Computed values

ωB97M-V//r2SCAN+rVV10 predicts that the reaction CH3* + H* → CH4(g) (recombinative desorption) at two bonded surface atoms (In-CH3 and N-H) on otherwise clean InN(11-20) (1.40 nm² cell) (remark: r2SCAN+rVV10 missed its lab check on barriers; a higher saddle may lie on the way; the saddle covers only a later part of the step; the saddle covers only part of the step; the surface rearranged as it relaxed) has an Ea,rev (from adsorbed products) of 1.04 eV.

rev-vdW-DF2 gives an ordered monolayer of the amine C8H19N (R-NH2 → RNH2*, R = octyl) on clean palladium (111) surface (5.09 molecules/nm², 1 per cell) (remark: this kind of calculation missed its lab check; r2SCAN+rVV10's magnetism here may be an artefact; such tilts were far too large) a chain tilt θt away from the perpendicular to the surface of 30 deg.

PBE0-D3(BJ)//ωB97X-D3(BJ) gives Al(CH3CH(CH3)O)(CH3)I(g) + HI(g) → Al(CH3CH(CH3)O)I2(g) + CH4(g) a ΔrH(298 K) of -133.4 kJ mol⁻¹.

transition-state theory with Eckart tunneling on ωB97M-V//ωB97X-D3(BJ) gives the gas-phase silylation Ir(cod)Cp + SiH4 → Ir(SiH3)(cod) + CpH (cod: 1,5-cyclooctadiene) (remark: not checked against measurements; in ωB97M-V at 300 °C it's limited by the products' separation, so only an upper bound; a lower saddle may exist) a log₁₀ reaction probability per collision (100 °C, high-pressure limit) of -26.4, a log₁₀ reaction probability per collision (200 °C, high-pressure limit) of -20.3, a log₁₀ reaction probability per collision (300 °C, high-pressure limit) of -16.4 and a log₁₀ reaction probability per collision (400 °C, high-pressure limit) of -14.2.

ωB97M-V//ωB97X-D3(BJ) gives the gas-phase dissociation Ni(OH)(iPr-amd)⁺ → Ni(iPr-amd)⁺ + OH (iPr-amd: N,N'-diisopropylacetamidinato) (remark: not checked against measurements; a ground state's spin is unsure) a dissociation energy (T = 0 K) of 2.86 eV.

DFT-HSE06 predicts that interstitial C near the interface of SiO2 on 4H-SiC(1-100) (1.0 Å into the amorphous SiO2 from interface 2, bonded to 1 C + 3 Si at charge +2, bonded to 1 C + 2 Si at charge -2) (remark: one site in one model; the defect moves or rebonds away from this site) has a total spin moment in charge state 0 of 0.00 μ_B, a minimum bond length at the C atom (C–O bond), charge state 0 of 1.218 Å and an intrinsic atomic orbital (IAO) partial charge of C in charge state 0 of 0.58 e.

r2SCAN on r2SCAN+rVV10 geometries gives an Al atom (in C2H6Al; bonded to 2 C, and to 2 As of the surface) of the adsorbed product of the step AlMe3 → AlMe2* + Me* on bare InAs(110) (coverage 0.64 per nm²) (remark: the product may have lower forms) a Bader charge on Al in the ground state of 2.16 e, a Bader charge of Al with the core hole (hole charge included) of 1.69 e and a screening electrons gained by the adsorbate with the core hole (Bader count, which overstates charge transfer) of 0.99.

HISS gives N_O point defect close to the interface of amorphous Al2O3 on amorphous InGaZnO4 (at a depth of 2.6 Å in amorphous Al2O3 from interface 2, 2-fold coordinated by Al) (remark: one site in one model; includes a wider rearrangement of the stack; not converged with the cell's size; an unsure charge correction; its depth differs with its charge; the same calculation in HSE06 missed its lab check) an effective U for charge state +4 of 1.97 eV and an effective U for charge state +3 of -2.38 eV.

DFT-r2SCAN gives a Ga atom (bonded to 5 O; to 4 O without the defect; 3.85 Å from the defect) at an O vacancy holding one H (charge +1; as H on metal; the missing O was bonded to 3 Ga; nearest metals Ga at 1.7 Å, Ga at 1.9 Å, Ga at 2.2 Å, In at 3.2 Å and Ga at 3.7 Å) in amorphous In-Ga-O with In:Ga = 1:2 (remark: not checked against measurements; a learned potential made the glass; includes a lasting rearrangement of the glass; without the cell's charged background, about 0.2 eV higher per unit of positive charge; with the core hole its sign may differ) an initial-state Ga 1s core-level binding energy shift relative to the Ga average in the defect-free film of -0.10 eV and an initial-state Ga 1s core-level binding energy shift relative to the same atom in the defect-free structure of -0.26 eV.

r2SCAN+rVV10//rev-vdW-DF2 gives the reaction SiH3Cl* → SiH3* + Cl* on Co/Si-terminated CoSi(100) precovered with 4.3 PF3 per nm² (1.17 nm² cell) (remark: not checked against measurements; it may split as it lands; the slab's lower magnetic state isn't used) a ΔE of reaction with adsorbates at infinite separation of -0.35 eV.

PBEsol on rescaled r2SCAN geometries gives a free-standing (110) slab, 1.16 nm thick, of Ta2Si (ditantalum silicide) (#140) (11 atomic layers thick, terminated on each side by Ta 0.75 Å above the next Si plane before relaxation, current in the [1-1-1] direction at 300 K) (remark: not checked against measurements) a conductance per unit width in the ballistic limit of 9.52 G₀/nm, a specific ballistic conductance Gb/A of 0.637 ×10¹⁵ S/m², a ratio of ballistic conductance per cross-sectional area to that of the bulk of 1.44 and a conductivity ratio σ/σ_bulk assuming equal, constant relaxation times of 1.25.

DFT-r2SCAN predicts that the fcc Cu Σ13 (320)[001] symmetric tilt grain boundary containing Ge (substituted for the most compressed Cu atom, one solute atom per 0.69 nm² of grain boundary) (remark: this method missed its lab check) has an impurity segregation energy with respect to the substitutional position in bulk Cu (negative = attractive) of -0.26 eV.

binary-encounter-Bethe (BEB) theory on G0W0 levels//ωB97X-D3(BJ) gives gaseous Pt(CO)4 (name: tetracarbonylplatinum) (remark: not checked against measurements) a Maxwellian-averaged ionization rate coefficient at an electron temperature of 2 eV of 5.2e-16 m³/s, a Maxwellian-averaged ionization rate coefficient at an electron temperature of 3 eV of 3.6e-15 m³/s, a Maxwellian-averaged ionization rate coefficient at an electron temperature of 5 eV of 2.2e-14 m³/s and a Maxwellian-averaged ionization rate coefficient at an electron temperature of 10 eV of 1.1e-13 m³/s.

DFT-HSE06 gives a V_O–Cl complex near the interface of SiO2 with Si3N4 (0.2 Å from interface 1 on the amorphous Si3N4 side) (remark: one site in one model; the defect moves or rebonds away from this site) a total spin moment in charge state -1 of 0.00 μ_B, a minimum bond length at the Cl atom (Cl–Si bond), charge state -1 of 2.032 Å and an intrinsic atomic orbital (IAO) partial charge of Cl in charge state -1 of -0.28 e.

r2SCAN-D4/SMD//B3LYP-D4 gives the aqueous cleavage of the In-O bond of In(OH)2(H2O)-OZn(OH)(H2O)2 (a cluster model of an oxide of In, Ga, Zn or Sn, such as IGZO or ITO) by HF with H3O⁺ (3 further explicit waters, etchant at 1 mol/L, its parts already together, a path on which the metal first binds the new group) (remark: this method missed its lab check; includes the metal's uptake of water; the metal may hold too few waters; forms with a further bridge, which can be much lower, were left out) a free energy of the In–F bond-forming transition state TS1 relative to the isolated reactants at 25 °C of -85.4 kJ mol⁻¹, a Gibbs free energy of the intermediate (bond intact, new non-water ligand on the metal) relative to the separated reactants at 25 °C of -120.4 kJ mol⁻¹, a Gibbs free energy ΔG at 25 °C of the second transition state, in which the In–O bond breaks and H is transferred, referenced to infinitely separated reactants of -81.8 kJ mol⁻¹ and a relative Gibbs energy of the post-reaction complex (25 °C, separated reactants as zero) of -99.5 kJ mol⁻¹.

DFT-r2SCAN gives an O atom (bonded to 1 Ga and 3 Zn; 2.75 Å from the defect) at an O vacancy holding two H (charge +2; as one H on metal and a hydroxyl; the missing O was bonded to 2 In and 1 Ga; nearest metals Ga at 1.8 Å, In at 2.3 Å, In at 2.4 Å, Zn at 3.4 Å and Zn at 3.7 Å) in amorphous InGaZnO_x (In/Ga/Zn molar ratio 5/1/6) (remark: not checked against measurements; a learned potential made the glass; without the cell's charged background, about 0.2 eV higher per unit of positive charge; with the core hole its sign may differ) an initial-state O 1s core-level binding energy shift relative to the O average in the defect-free film of 0.36 eV and an initial-state O 1s core-level binding energy shift relative to the same atom in the defect-free structure of -0.39 eV.